Computed values

At the DFT-PBEsol level, Sn2PbBaS6 (space group P4/mmm) shows a ΔEf of -0.57 eV/atom.
At the MACE-MPA-0 (machine-learned potential) level, MgSnO3 (space group Pm-3m) shows a VRH shear modulus G of 81.14 GPa, a modulus of elasticity (Hill average) of 208.9 GPa, a C11 of 312.2 GPa, a C12 of 89.83 GPa, a C44 of 65.58 GPa and an isotropic Poisson ratio (VRH) of 0.288.
At the DFT-PBE level, HfSiC2 (space group P3m1) (-1.5% biaxial strain in the (0001) plane) (remark: doubtful) shows an energy difference ΔE with respect to the unstrained lattice of 6.566 meV atom⁻¹.
According to DFT-r2SCAN, VPbNAs (space group P3m1) has a DOS near EF (about ±0.2 eV) of 0.414 states/eV per atom, an average Fermi velocity of 6.557 10⁵ m/s, a spin polarization near the Fermi level of 27.13 % and a maximum local spin moment of 1.405 μ_B.
At the LAK level, In3Pd8Sb (space group P-6m2) shows an atomic volume of 18.1 Å³ per atom.
At the DFT-r2SCAN level, BiLiGe2O6 (space group P4/mmm) (P = 12 GPa) shows a lowest zone-center optical phonon frequency (negative if imaginary) of -215.9 1/cm.
According to MACE-MPA-0 (machine-learned potential), Zr2HfS6 (space group P-3m1) has a VRH shear modulus G of 58.34 GPa, a modulus of elasticity (Hill average) of 142.2 GPa, a C11 of 271.6 GPa, a C12 of 50.11 GPa, a C13 of 8.10 GPa and a C33 of 137.8 GPa.
According to DFT-PBEsol, a two-dimensional (2D) nanosheet of Ni2PClBr2 (+3% in-plane uniaxial strain perpendicular to the shortest lattice vector) has a lateral strain ε_lat (in-plane) of -0.053 %.
According to DFT-r2SCAN, rhombohedral Sb (remark: doubtful) has a DOS near EF (about ±0.4 eV) of 0.139 states/eV per atom.
According to MACE-MPA-0 (machine-learned potential), V2Ti2HfN5 (space group R3m) (remark: without LO-TO splitting) has a top zone-centre optical mode of 528 1/cm.
According to DFT-PBEsol, InBPAs (space group Pm) has a DOS near EF (about ±0.4 eV) of 0.100 states/eV per atom.
At the PET-OMat-S (machine-learned potential) level, L10 VIr (space group P4/mmm) (+1.5% biaxial strain in the (001) plane) (remark: without LO-TO splitting) shows a top zone-centre optical mode of 209 1/cm.
According to DFT (LDA), GeSSe (space group P3m1) has a ΔEf of -0.24 eV/atom.
According to DFT-PBE, In3CrY8 (space group P6_3mc) has a ΔEf of -0.25 eV/atom.
At the DFT-r2SCAN level, Li3Co4SbO8 (space group C2/m) shows a maximum local spin moment of 2.650 μ_B.
At the MACE-MPA-0 (machine-learned potential) level, CoAlNi (space group P3m1) shows a C44 of 69.27 GPa, an ω_max(Γ) of the simulation cell of 312.2 1/cm, an isotropic Poisson ratio (VRH) of 0.309, an aggregate compressional wave velocity VP of 6.089 km/s, a polycrystalline transverse sound velocity of 3.203 km/s and a Debye temperature ΘD from the average sound velocity of 466.8 K.
According to DFT (LDA), TaTi4C2N3 (space group R3m) has an atomic volume of 9.6 Å³ per atom.
At the DFT-r2SCAN level, SnSi5 (space group P3m1) shows a theoretical VBM–CBM gap of 0.22 eV.
At the PET-OMat-S (machine-learned potential) level, CrW3NbN5 (space group P3m1) shows an atomic volume of 10.2 Å³ per atom.
According to DFT (LDA), ZrTiWN3 (space group P3m1) has a DOS near EF (about ±0.2 eV) of 0.449 states/eV per atom.
According to DFT-PBE, Al2CoIr (space group P4/mmm) (ε_[100] = +2.4%, uniaxial) has a DOS near EF (about ±0.2 eV) of 0.290 states/eV per atom, an average Fermi velocity of 4.304 10⁵ m/s, a spin polarization near the Fermi level of 19.75 % and a maximum local spin moment of 0.313 μ_B.
According to PBEsol+D3, Ga3AlP2Bi2 (space group Amm2) (remark: without LO-TO splitting) has a top zone-centre optical mode of 402 1/cm.
At the DFT-PBEsol level, PbZnPdRu (space group P4mm) (-0.8% equibiaxial strain in (001)) (remark: without LO-TO splitting) shows a top zone-centre optical mode of 189 1/cm.
According to PET-OMat-S (machine-learned potential), Co3PtSiS2 (space group R-3m) (P = 10 GPa) has an atomic volume of 12.6 Å³ per atom.